First-principles data

We ran HSE06 hybrid DFT on NaSr2AgCl6 in R3, #146 and found that its calculated smallest direct gap is 5.071 eV.
We ran vdW-DF-cx on RbSnInBr4Cl2 in C2, #5 (biaxially strained by -0.8% in the (001) plane) and found that its calculated smallest direct gap is 2.401 eV.